Computed values

[LAK] W2C (P-31m, #162): N(E) within ~0.2 eV of E_F = 0.545 states/eV per atom